First-principles data

orthorhombic Ba$_{2}$SrCaTi$_{4}$O$_{12}$ (space group Imm2) by rigid-ion Morse (force field) (remark: doubtful: the cell and its end members may not have kept one structure) -> mixing enthalpy with respect to Cm BaSrTi$_{2}$O$_{6}$ and Cm BaCaTi$_{2}$O$_{6}$ 1.692 meV per atom